Computed values

amorphous Ga-Zn oxide (Ga:Zn = 1:2), Zn atom (bonded to 5 O; 4.00 Å from the defect) at interstitial H (charge -1; as H on metal; nearest metals Zn at 1.6 Å, Zn at 1.7 Å, Ga at 2.5 Å, Zn at 2.9 Å and Zn at 2.9 Å) by HSE06 on r2SCAN geometries (remark: such values missed their lab check; a learned potential made the glass; usually not the lowest form at this charge; includes a lasting rearrangement of the glass; the sign means little, as η is near 1) → quadrupole coupling C_Q of ⁶⁷Zn 30.9 MHz
Ti<sub>2</sub>AlN (space group #194), F<sub>i</sub> diffusion, direction of maximum diffusivity, lying in (001), in 1 bar HF + 1 bar H<sub>2</sub>, extrapolated from the dilute limit ignoring compound formation by RPBE + harmonic transition-state theory on rescaled r2SCAN geometries and vibrations (remark: not checked against measurements; one saddle of the network is mostly a move of host atoms, with an assumed prefactor) → log10 of the permeability in atoms/(m s) (100 °C) -4.7, log10 of the permeability in atoms/(m s) (400 °C) 5.3, log10 of the permeability in atoms/(m s) (800 °C) 10.1